Simulation summary

Compound	Symmetry	Case	Functional	Remark	Result
Fe15Co	Pm-3m	-	PBEsol+DMFT	-	maximum long-time d-shell magnetic moment in the paramagnetic phase 1.764 Bohr magnetons; maximum instantaneous local moment of a d shell 2.329 Bohr magnetons
MnFe5PtPd	Amm2	-	PBEsol+DMFT	-	maximum long-time d-shell magnetic moment in the paramagnetic phase 3.699 Bohr magnetons; maximum instantaneous local moment of a d shell 3.832 Bohr magnetons
Ba2CuO3	Immm	La substituting for Ba, 1 in 10	PBEsol+DMFT	-	maximum long-time d-shell magnetic moment in the paramagnetic phase 0.357 Bohr magnetons; maximum instantaneous local moment of a d shell 0.890 Bohr magnetons
Pt5Ni7	C2/m, monoclinic	(001) slab, 5.5 Å thick layer	PBEsol+DMFT	-	maximum long-time d-shell magnetic moment in the paramagnetic phase 0.872 Bohr magnetons; maximum instantaneous local moment of a d shell 1.060 Bohr magnetons; mass enhancement factor 4.225
Fe11Si5	Pm-3m, cubic	gallium dopant on an iron site (next to 8 Fe), 1 out of 22	PBEsol+DMFT	-	maximum long-time d-shell magnetic moment in the paramagnetic phase 2.352 Bohr magnetons; maximum instantaneous local moment of a d shell 2.613 Bohr magnetons
rosiaite-type manganese antimonate	-	bismuth dopant on an antimony site, x_Bi = 25%	PBEsol+DMFT	-	maximum long-time d-shell magnetic moment in the paramagnetic phase 4.875 Bohr magnetons; maximum instantaneous local moment of a d shell 4.887 Bohr magnetons
SrCuO4	P-1, triclinic	(001) slab, 12.2 Å thick layer	PBEsol+DMFT	-	maximum long-time d-shell magnetic moment in the paramagnetic phase 0.018 Bohr magnetons; maximum instantaneous local moment of a d shell 0.817 Bohr magnetons; mass enhancement factor 1.010
MoCo6Al	P-6m2	-	PBEsol+DMFT	-	maximum long-time d-shell magnetic moment in the paramagnetic phase 0.351 Bohr magnetons; maximum instantaneous local moment of a d shell 1.771 Bohr magnetons
SrRuP2O8	C2/m, monoclinic	nitrogen dopant on an oxygen site (site 1 of 3), x_N = 12.5%	PBEsol+DMFT	-	maximum long-time d-shell magnetic moment in the paramagnetic phase 0.757 Bohr magnetons; maximum instantaneous local moment of a d shell 1.552 Bohr magnetons
IrCoGe2	Fm-3m, cubic	indium dopant on a germanium site, 1 out of 16	PBEsol+DMFT	-	maximum long-time d-shell magnetic moment in the paramagnetic phase 0.896 Bohr magnetons; maximum instantaneous local moment of a d shell 1.544 Bohr magnetons
FePd9Ag2	P4/mmm, tetragonal	-	PBEsol+DMFT	-	maximum long-time d-shell magnetic moment in the paramagnetic phase 3.142 Bohr magnetons; maximum instantaneous local moment of a d shell 3.238 Bohr magnetons
Zr2Ni2GeSb	I-42d, tetragonal	(110) slab, 6.3 Å thick layer	PBEsol+DMFT	-	maximum long-time d-shell magnetic moment in the paramagnetic phase 0.037 Bohr magnetons; maximum instantaneous local moment of a d shell 1.021 Bohr magnetons; mass enhancement factor 1.045
Ti4IrCu	-	slab model of the (110) surface, thickness ≈ 8 Å, Li substituted for the outermost Cu	PBEsol+DMFT	-	maximum long-time d-shell magnetic moment in the paramagnetic phase 0.673 Bohr magnetons; maximum instantaneous local moment of a d shell 1.825 Bohr magnetons; mass enhancement factor 1.359
Sr2RuAlO6	Fm-3m, cubic	-	PBEsol+DMFT	not the ground state	maximum long-time d-shell magnetic moment in the paramagnetic phase 2.303 Bohr magnetons; maximum instantaneous local moment of a d shell 2.627 Bohr magnetons
Co3Si	I4/mmm, tetragonal	(100) slab, 7.1 Å thick layer	PBEsol+DMFT	-	maximum long-time d-shell magnetic moment in the paramagnetic phase 1.498 Bohr magnetons; maximum instantaneous local moment of a d shell 1.813 Bohr magnetons
Cr2InTe4	I41/amd, tetragonal	-	PBEsol+DMFT	-	maximum long-time d-shell magnetic moment in the paramagnetic phase 3.570 Bohr magnetons; maximum instantaneous local moment of a d shell 3.757 Bohr magnetons
hexagonal silver nickelate	P63/mmc, hexagonal	neutral nickel vacancy, 32 atoms per supercell	PBEsol+DMFT	doubtful: the cells may differ in a second way, such as a distortion that only some of them made, so their differences needn't come from the stated change	maximum long-time d-shell magnetic moment in the paramagnetic phase 1.640 Bohr magnetons; maximum instantaneous local moment of a d shell 1.763 Bohr magnetons
GdFeSi	P4/nmm, tetragonal	neutral silicon vacancy, 24 atoms per supercell	PBEsol+DMFT	-	maximum long-time d-shell magnetic moment in the paramagnetic phase 0.896 Bohr magnetons; maximum instantaneous local moment of a d shell 1.947 Bohr magnetons
Mg2Ni3O8	C2/m, monoclinic	chlorine dopant on an oxygen site (next to 1 Mg and 2 Ni), 1 out of 16	PBEsol+DMFT	-	maximum long-time d-shell magnetic moment in the paramagnetic phase 0.304 Bohr magnetons; maximum instantaneous local moment of a d shell 1.237 Bohr magnetons
FeNi2	P-62m, hexagonal	-	PBEsol+DMFT	-	maximum long-time d-shell magnetic moment in the paramagnetic phase 2.377 Bohr magnetons; maximum instantaneous local moment of a d shell 2.662 Bohr magnetons
A15 Nb3Au	-	-	PBEsol+DMFT	-	maximum long-time d-shell magnetic moment in the paramagnetic phase 0.204 Bohr magnetons; maximum instantaneous local moment of a d shell 1.757 Bohr magnetons; mass enhancement factor 1.163
K2BaMnV2O8	P-3m1, trigonal	neutral antisite manganese on the vanadium sublattice, 28 atoms per supercell	PBEsol+DMFT	-	maximum long-time d-shell magnetic moment in the paramagnetic phase 4.799 Bohr magnetons; maximum instantaneous local moment of a d shell 4.821 Bohr magnetons
Fe2Si (diiron silicide)	P-62m, hexagonal	(10-10) slab, 11.1 Å thick layer	PBEsol+DMFT	-	maximum long-time d-shell magnetic moment in the paramagnetic phase 2.180 Bohr magnetons; maximum instantaneous local moment of a d shell 2.509 Bohr magnetons
HfNbCrN3	C2/m	-	PBEsol+DMFT	not the ground state	maximum long-time d-shell magnetic moment in the paramagnetic phase 2.220 Bohr magnetons; maximum instantaneous local moment of a d shell 2.683 Bohr magnetons